First-principles data

According to r2SCAN, a bromine-for-carbon substitution (Br(C)) in rhombohedral nickel carbide (1 out of 8) has a unit cell dimension a of 4.675 angstrom, a unit-cell parameter c of 12.84 angstrom, an average distance from the impurity site to the 6 nearest atoms of 2.233 angstrom and a relative variation of the volume per atom of 5.715 %.
At the PBEsol level, a chromium-for-iron substitution (Cr(Fe)) in FeIr₄P₃Y₂ (space group P4̄m2) (1 out of 4) (remark: doubtful) shows a substitution energy E_sub of 0.01 eV.
At the HSEsol level, ordered W₀.₅Mo₀.₅Si(110) (space group P4mm) (11.2 Å thick film) shows a calculated electronic band gap of 0.00 eV.
At the mBEEF level, a neutral cobalt monovacancy (V(Co)) (6-fold site) in Co₅Se₈ (space group I4̄m2) (cell size N_atoms = 26) shows a density of states N(E) averaged over approximately EF ± 0.4 eV of 0.459 states/eV per atom.
According to PBEsol, an iron-for-zinc substitution (Fe(Zn)) (site 1 of 3) in Hg₂Se₃Te₂Zn₃ (space group Cm) (1 out of 9) has a net μ_spin per cell of 4.074 μB and a maximum spin magnetic moment on a single atom of 3.089 μB.
At the r²SCAN+D3(BJ)-ATM+SOC level, GeLaRh(110) (space group I4₁md) (12.2 Å thick film) shows a density of states N(E) averaged over approximately EF ± 0.2 eV of 0.642 states/eV per atom.
According to r2SCAN, a barium-for-lanthanum substitution (Ba(La)) in Ag₃Al₄CuLa₂ (space group C222) (1 out of 6) has a density of states N(E) averaged over approximately EF ± 0.4 eV of 0.566 states/eV per atom.
At the r2SCAN level, a neutral Mn-on-Pt antisite in Nb2Mn3Pt (space group R-3m) (24-atom cell, from the pure elements) (remark: doubtful) shows a ΔEf of 0.06 eV.
At the PBEsol level, the (0001) surface of Pd3AuSb8 (space group R-3) (7.5 Å film) shows a density of states N(E) averaged over approximately EF ± 0.2 eV of 0.593 states/eV per atom.
At the LDA level, a carbon-for-nitrogen substitution (C(N)) in KN₂Ta (space group I4̄2d) (1 out of 16) (remark: doubtful: it includes the strain energy of another functional's geometry) shows a substitution energy E_sub of 5.10 eV.
According to PET-MAD-S 1.6 (machine-learned potential), C₂TaZr(100) (space group P4/nmm) (9.6 Å thick film) has an E_surf of 3.44 J/m2.
According to MACE-MPA-0 (machine-learned potential), a titanium-for-tin substitution (Ti(Sn)) in Ruddlesden-Popper barium orthostannate (1 out of 5) has a substitution energy E_sub of -4.33 eV.
At the HSEsol level, a neutral La interstitial in La5Zn2Sn (space group I4/mcm) (32-atom cell) shows a density of states N(E) averaged over approximately EF ± 0.4 eV of 0.747 states/eV per atom.
At the LDA level, the (101) surface of Ti4CuBi2 (space group I4/mcm) (10.9 Å film) shows a WF of 4.02 eV.
At the r2SCAN level, a neutral phosphorus-on-indium antisite (P(In)) (next to 4 P) in Al₄In₂P₅Sb (space group P3m1) (cell size N_atoms = 36) shows a mean outward displacement of first-shell atoms from the defect site of -0.093 angstrom and a largest host-atom relaxation distance of 0.168 angstrom.
According to PBEsol, Au₂PdSn₄ (space group C2/m) has an average volume per atom of 22.6 Å³ per atom.